We ran MACE-MPA-0 (machine-learned potential) on Nb4VGa3 [I4/mcm] (remark: without LO-TO splitting) and found that its highest-frequency Γ mode without LO–TO splitting is 293 1/cm.